{"formula": "Cd4 Pb1 S5", "sg": "I4/mmm", "xc": "LDA (VWN)", "density of states within about 0.2 eV of the Fermi energy [states/eV per atom]": 0.089}
{"formula": "Fe2P2O7", "sg": "C2/m", "case": "+1% uniaxial strain along [010]", "xc": "DFT-PBEsol", "max. atomic spin moment m_s [Bohr magnetons]": 3.605, "energy difference ΔE with respect to the unstrained lattice [meV/atom]": 0.268, "uniaxial stress (+ tensile, − compressive) [GPa]": 1.029}
{"formula": "Mg1 S4 Te2 Zn5", "sg": "R3", "xc": "hybrid DFT (HSE06)", "computed E_gap [eV]": 2.54}
{"formula": "Cd1 Hg2 S6 Zn3", "sg": "P1", "xc": "DFT (r2SCAN)", "Debye temperature Θ_D from the average sound velocity [K]": 244.9}
{"formula": "Lu1 Te2 Tl1", "sg": "P6_3/mmc", "xc": "CAM-B3LYP+SOC", "c33 [GPa]": 58.15, "c44 [GPa]": 16.16, "Poisson's ratio ν_H in the Hill approximation": 0.261, "aggregate compressional wave velocity V_P [km s⁻¹]": 2.757, "transverse acoustic velocity v_T in polycrystalline form [km s⁻¹]": 1.567, "Debye temperature Θ_D from the average sound velocity [K]": 158.4}
{"formula": "L12-ordered Fe3Pt", "case": "(111) biaxial strain, ε = -0.5%", "xc": "PBEsol+DMFT", "largest persistent d-electron local moment in the paramagnet [Bohr magnetons]": 2.291, "largest instantaneous d-shell moment m_inst [Bohr magnetons]": 2.649}
{"formula": "Mn3 W5", "sg": "I4/mmm", "xc": "DFT (r2SCAN)", "remark": "doubtful", "wavenumber of the lowest-lying optical phonon at the Brillouin zone centre (negative if imaginary) [cm-1]": 114.2}
{"formula": "Co1 Ir1 Lu2", "sg": "P4/mmm", "xc": "PET-OMat-S (machine-learned potential)", "bulk modulus B [GPa]": 122}
{"formula": "Sb2 Si1 Te4", "sg": "R-3m", "case": "R-3m atomic arrangement with 20% mixed pairs", "xc": "r2SCAN+rVV10", "ρ_calc [g/cm^3]": 6.245, "average nearest-neighbor distance [angstrom]": 2.968, "cell parameter a [angstrom]": 4.223, "c-axis lattice parameter [angstrom]": 80.80}
{"formula": "HfSe3 (hafnium triselenide)", "sg": "P2_1/m", "case": "under biaxial strain of -3% in the (001) plane, other dimensions fixed", "xc": "rev-vdW-DF2", "density of states within about 0.2 eV of the Fermi energy [states/eV per atom]": 0.234, "energy difference ΔE with respect to the unstrained lattice [meV/atom]": 17.42, "average in-plane normal stress (+ tensile, − compressive) [GPa]": -4.127}
{"formula": "Au2 Be1 Ge1 Se4", "sg": "Ama2", "case": "lattice fixed to that of BeAg2GeSe4", "xc": "hybrid DFT (HSE06)", "computed E_gap [eV]": 0.00}
{"formula": "Ge1 N8 Si4 Sn1", "sg": "Pm", "xc": "WC", "computed E_gap [eV]": 2.90}